Computed values

crystal, case, method, remark, result
S-on-Mo substitutional defect in unsupported monolayer 2H-MoS2 subjected to 2% equibiaxial compression, -, HSE06 hybrid DFT, -, most stable charge state for EF at midgap 0.00 e; maximum stable charge state 1 e; q_min (stable charge states) -1 e
a-SiC:H with 42 at.% H (modeled as Si40C44H60), "reaction Si-CH3 + H2O → Si-OH + CH4 of one molecule with one Si-CH3 bond, at one 1.89 Å bond picked as typical, with the attacked Si bonded to 4 C, and the leaving C to 3 H and 1 Si at angles of 104°, 109° and 122° to the bond, at the transition state", r2SCAN+rVV10, the glass is a bond-switching model, net charge on the attacked Si by Bader partitioning 2.75 e; Bader charge q(C) of the leaving atom -0.53 e; partial charge (Bader) on the molecule's O -1.34 e; transferred-H Bader charge 0.54 e
a-InGaZnO4 obtained at a quenching rate of 3 K ps⁻¹, "In atom (with a share of the trapped electrons; neighbours O at 2.16, 2.30, 2.33 and 2.42 Å; nearest metal Zn at 2.66 Å; 3.46 Å from the defect) at interstitial H (charge -1; as a hydroxyl; nearest metals Zn at 2.3 Å, Zn at 2.6 Å, Zn at 2.6 Å, In at 2.7 Å and Zn at 2.9 Å)", r2SCAN ΔSCF, "not checked against measurements; a learned potential made the glass; metals trap two of the electrons, and in HSE06 such forms are almost never as stable as charge +1; includes a lasting rearrangement of the glass; without the cell's charged background, about 0.2 eV higher per unit of positive charge", core-electron binding energy shift ΔCEBE of In 3d from the In mean in the defect-free film -0.08 eV
"O-adsorbed NiAl(110) (θ = 13.0 O/nm², initially adsorbate-free surface)", 0.92 nm² cell, r2SCAN+rVV10, "a rebuilt layer, which a real surface needn't reach; r2SCAN+rVV10's magnetism here may be an artefact", "pre-modification mean Bader charge of surface Al that becomes bonded to 1 added O 1.51 e; mean QTAIM (Bader) atomic charge of surface Al in the modified surface, 1 added O attached 1.97 e; average backbond length to Ni before the modification for surface Al bound to 1 of the added O (intact backbonds only) 2.510 Å; ⟨d(Al–Ni)⟩ of the intact back bonds after modification for surface Al bonded to 1 of the added O atoms 2.518 Å"
gaseous Ru(NMe2)2⁻, "quartet, anion of: bis(dimethylamido)ruthenium", ωB97M-V//ωB97X-D3(BJ), a ground state's spin is unsure, ΔE_elec (doublet − quartet) 0.07 eV
β-Si3N4(0001) with 6.0 NH2 and 6.0 NH per nm², "surface N atom (bonded to 2 Si, and to Hf of the adsorbate; 1.5 Å below the adsorbate-free surface's top heavy atom) beside the adsorbed product of the step N-H* + HfBr4 → N-HfBr3* + HBr, coverage 0.67 per nm²", PBEsol ΔSCF on r2SCAN+rVV10 geometries, "its lab check passed, but had no case like this; the product may have lower forms", "N 1s core ionization energy (relative to the vacuum level of the surface with no adsorbate, calibrated using one experimental peak) 400.08 eV; EB(N 1s) − EB(substrate N 1s) -0.47 eV"
gas-phase reaction Al(iPr-amd)I2 → AlHI2 + CH3CH(CH3)NC(CH3)NC(CH3)CH3, "iPr-amd: N,N'-diisopropylacetamidinate", ωB97M-V//PBE0-D3(BJ), not checked against measurements, ΔHr(T = 298 K) 315.6 kJ/mol
"freestanding (001)-oriented HfO2 thin film 8 cation layers thick, cut from the ferroelectric orthorhombic Pca2_1 phase", "polar axis c, in-plane lattice relaxed, with areas as cut, bare, faces named by its polarization as cut", r2SCAN on r2SCAN+rVV10 geometries, not checked against measurements, energy of the parent bulk crystal relative to the bulk monoclinic (P21/c) phase 61.7 meV per cation